Computed values

With ωB97X-D3(BJ), we obtain for gaseous ZnCl(NSi2H6)⁺ (doublet, cation of: chloro(disilylamido)zinc) a ZPE of 1.551 eV.
With ωB97X-D3(BJ), we obtain for gaseous Sn(allyl)Cl3⁺ (doublet, rearranged, cation of: (allyl)trichlorotin) a ZPE of 2.005 eV.
With ωB97X-D3(BJ), we obtain for gaseous RuCl(NH2)⁺ (quartet, cation of: amidochlororuthenium) a ZPE of 0.735 eV, a min. harmonic vib. freq. of 125 1/cm and a max. harmonic vib. freq. of 3574 1/cm.
Calculations on gaseous WCl5(OMe2)⁻ (triplet, anion of: pentachloro(dimethyl ether)tungsten) with ωB97X-D3(BJ) yield a ZPE of 2.424 eV.
With ωB97X-D3(BJ), we obtain for gaseous IrCp(OH2)⁺ (doublet, cation of: aqua(cyclopentadienyl)iridium) a ZPE of 2.989 eV.
With ωB97X-D3(BJ), we obtain for gaseous SiH3(StBu)⁺ (doublet, cation of: (tert-butanethiolato)silane) a ZPE of 4.056 eV.
With ωB97X-D3(BJ), we obtain for gaseous ZrCl2(OMe)2 (name: dichlorodimethoxozirconium) a ZPE of 2.343 eV.
Calculations on gaseous TaS⁺ (triplet, cation of: tantalum monosulfide) with ωB97X-D3(BJ) (remark: a ground state's spin is unsure) yield a ZPE of 0.039 eV and a harmonic vibrational wavenumber of 627 1/cm.
With ωB97X-D3(BJ), we obtain for gaseous CH2CN (name: cyanomethyl radical) a ZPE of 0.851 eV, a min. harmonic vib. freq. of 390 1/cm and a max. harmonic vib. freq. of 3307 1/cm.
With ωB97X-D3(BJ), we obtain for gaseous C2F5CN⁻ (doublet, much stretched, anion of: pentafluoropropionitrile) a ZPE of 0.865 eV.
Calculations on gaseous VCl2 (name: vanadium dichloride) with ωB97X-D3(BJ) yield a ZPE of 0.056 eV.
With ωB97X-D3(BJ), we obtain for gaseous SbH2Ph⁺ (doublet, cation of: dihydrido(phenyl)antimony) a ZPE of 2.859 eV.
Calculations on gaseous Rh(NH3)⁺ (triplet, cation of: amminerhodium) with ωB97X-D3(BJ) yield a ZPE of 1.057 eV, a min. harmonic vib. freq. of 385 1/cm and a max. harmonic vib. freq. of 3574 1/cm.
Calculations on gaseous SnMe3(CF3)⁺ (doublet, cation of: trimethyl(trifluoromethyl)tin) with ωB97X-D3(BJ) yield a ZPE of 3.328 eV.
With ωB97X-D3(BJ), we obtain for gaseous GaO2 (name: gallium dioxide) a ZPE of 0.125 eV.
Calculations on gaseous Zn(OSiMe3)2⁻ (doublet, anion of: bis(trimethylsiloxo)zinc) with ωB97X-D3(BJ) yield a ZPE of 6.251 eV.
With ωB97X-D3(BJ), we obtain for gaseous WH2Cl2 (name: dichlorodihydridotungsten) a ZPE of 0.418 eV, a min. harmonic vib. freq. of 91 1/cm and a max. harmonic vib. freq. of 2082 1/cm.
With ωB97X-D3(BJ), we obtain for gaseous AlMe(OSiH3)⁻ (singlet, anion of: methyl(siloxo)aluminium) a ZPE of 1.723 eV.
Calculations on gaseous SiF2ClBr⁺ (doublet, cation of: bromochlorodifluorosilane) with ωB97X-D3(BJ) yield a ZPE of 0.249 eV, a min. harmonic vib. freq. of 98 1/cm and a max. harmonic vib. freq. of 1100 1/cm.
Calculations on gaseous WCl2(OH)⁻ (triplet, anion of: dichloro(hydroxo)tungsten) with ωB97X-D3(BJ) (remark: a ground state's spin is unsure) yield a ZPE of 0.406 eV, a min. harmonic vib. freq. of 76 1/cm and a max. harmonic vib. freq. of 3667 1/cm.
With ωB97X-D3(BJ), we obtain for gaseous IrCp(C4H6)⁺ (doublet, cation of: (butadiene)(cyclopentadienyl)iridium) a ZPE of 4.774 eV.
Calculations on gaseous RuH(PF3)4 (name: hydridotetrakis(trifluorophosphine)ruthenium) with ωB97X-D3(BJ) yield a ZPE of 1.399 eV.
Calculations on gaseous CuCp(thf) (name: (cyclopentadienyl)(tetrahydrofuran)copper) with ωB97X-D3(BJ) yield a ZPE of 5.530 eV.
With ωB97X-D3(BJ), we obtain for gaseous RuCp(allyl)⁺ (doublet, cation of: (allyl)(cyclopentadienyl)ruthenium) a ZPE of 4.306 eV.
Calculations on gaseous AlMeI (name: iodo(methyl)aluminium) with ωB97X-D3(BJ) yield a ZPE of 0.984 eV, a min. harmonic vib. freq. of 64 1/cm and a max. harmonic vib. freq. of 3156 1/cm.
With ωB97X-D3(BJ), we obtain for gaseous RhCp(CO)(PH3)⁻ (doublet, anion of: carbonyl(cyclopentadienyl)(phosphine)rhodium) a ZPE of 3.169 eV.
Calculations on gaseous YCl3(NHMe2)⁺ (doublet, in loosely held pieces, cation of: trichloro(dimethylamine)yttrium) with ωB97X-D3(BJ) yield a ZPE of 2.589 eV.
Calculations on gaseous SnMe(OH)2 (name: dihydroxo(methyl)tin) with ωB97X-D3(BJ) yield a ZPE of 1.676 eV.
With ωB97X-D3(BJ), we obtain for gaseous GeH2I2 (name: diiodogermane) a ZPE of 0.481 eV, a min. harmonic vib. freq. of 74 1/cm and a max. harmonic vib. freq. of 2223 1/cm.
With ωB97X-D3(BJ), we obtain for gaseous TaF5(PH3)⁻ (doublet, anion of: pentafluoro(phosphine)tantalum) a ZPE of 0.988 eV.
Calculations on gaseous Ru(CO)4(PF3)⁻ (doublet, anion of: tetracarbonyl(trifluorophosphine)ruthenium) with ωB97X-D3(BJ) yield a ZPE of 1.122 eV.
With ωB97X-D3(BJ), we obtain for gaseous TeOCl2 (name: dichlorooxotellurium) a ZPE of 0.141 eV.